WC predicts that a Pt-for-Pd substitution in SrPdBi2O6 in R3 (1 out of 4) (remark: doubtful: it includes the strain energy of another functional's geometry) has a substitution energy of -0.39 eV.
rev-vdW-DF2 gives a Nb-for-Ti substitution in TiTaWAl in F-43m (1 out of 8) (remark: doubtful: it includes the strain energy of another functional's geometry) a substitution energy of 0.71 eV.
PET-OMat-S (machine-learned potential) predicts that Co substituting for Si in Fe5Si3 in P63/mcm (1 in 12) has a substitution energy of 1.61 eV.
optB88-vdW predicts that a Sb-for-Bi substitution in Y4Bi3 in I-43d (1 out of 12) (remark: doubtful: it includes the strain energy of another functional's geometry) has a substitution energy of -0.62 eV.
r2SCAN+rVV10+SOC gives a Pb-for-Ga substitution (site 2 of 2) in gamma-gallium monoselenide (1 out of 14) (remark: doubtful: it includes the strain energy of another functional's geometry) a substitution energy of 1.99 eV.
vdW-DF predicts that La substituting for Sc (13-fold site) in Sc5P4O in I4 (1 in 15) (remark: doubtful: it includes the strain energy of another functional's geometry) has a substitution energy of 0.64 eV.
r²SCAN gives a Zr-for-Ta substitution (site 1 of 2) in TiTa2NbC4 in P4mm (1 out of 8) a substitution energy of -0.51 eV.
GGA-PBEsol gives a Sr-for-Ca substitution in Ca2RhIn3 in R-3m (1 out of 8) a substitution energy of 0.21 eV.
r²SCAN predicts that a La-for-Ba substitution in Ba2AuSb in P4/mmm (1 out of 16) has a substitution energy of -0.11 eV.
GGA-PBEsol gives a Ni-for-Cu substitution in YCuW2O8 in P2/c (1 out of 4) a substitution energy of 0.62 eV.
GGA-PBEsol predicts that Cu substituting for Mn (site 1 of 2) in YScMn2CSi2 in Cm (1 in 8) has a substitution energy of 0.82 eV.
GGA-PBEsol predicts that a Cd-for-In substitution (8-fold site) in Y3In4 in R-3 (1 out of 16) has a substitution energy of 0.31 eV.
GGA-PBEsol predicts that a N-for-O substitution in dilithium cuprate in C2/m (1 out of 12) has a substitution energy of 3.65 eV.
SevenNet-0 (machine-learned potential) predicts that a S-for-F substitution (3-fold site) in LiSr3Be3B3O9F4 in R3m (1 out of 8) has a substitution energy of 5.99 eV.
r²SCAN predicts that a Pb-for-Si substitution (site 3 of 5) in ordered TiNbSi1.25Ge0.75 in Pm (1 out of 10) has a substitution energy of 2.18 eV.
GGA-PBEsol gives a Hf-for-Al substitution (site 2 of 2) in strontium dialuminate in C2/c (1 out of 8) a substitution energy of 1.73 eV.